Simulation summary

TiO2(101) (P4_2/mnm) grown on BaGeO3(001) (P2_12_12_1), lattice match 2 by r2SCAN+rVV10 => work of separation 1.19 J/m², shortest distance across 2.03 Å